Computed values

Compound & Space group & Theory & Remark & Result \\
\hline
MnTiSb2 & P-3m1 & HSE06 & - & transverse speed of sound in a polycrystal 2.552 km/s; elastic Debye temperature 299.8 K \\
Nb3TaVN5 & Cm & r2SCAN & - & shortest distance from Nb to its first shell of neighbours 2.120 Å; longest distance from Nb to its first shell of neighbours 2.257 Å \\
Ir2FeHf3 & P4/mmm & SOGGA & doubtful & density of states within about 0.2 eV of the Fermi level 0.702 states/eV per atom \\
MoKCsOF5 & Imm2 & HSE06 & - & net moment 0.11 μB/atom \\